{"compound": "Bi atom occupying an Ni site in amorphous Ni60Nb40", "system": "averaged over sites", "method": "r2SCAN", "remark": "a learned potential made the glass", "electrons lost by Bi according to Bader charge analysis [e]": -0.42, "volume of the Bader basin of Bi [Å^3]": 21.3, "atomic magnetic moment of Bi [Bohr magnetons]": 0, "minimum interatomic distance to Bi [Å]": 2.54}
{"compound": "ScAl", "space_group": "Pm-3m", "system": "vacancy-mediated migration of bismuth, Bi substituting for Sc together with an Sc vacancy as the initial state, whose lowest-energy solute-vacancy complex places Bi on an Al site", "method": "r2SCAN", "net atomic charge of Bi from Bader analysis, lowest-energy state [e]": -1.42, "local magnetic moment on Bi in the most stable configuration [Bohr magnetons]": 0, "defect-induced volume change upon relaxation, lowest-energy state [Å^3]": -5.4, "shortest Bi–Sc interatomic distance in the most stable configuration [Å]": 2.93, "shortest Bi–Al interatomic distance in the most stable configuration [Å]": 3.05}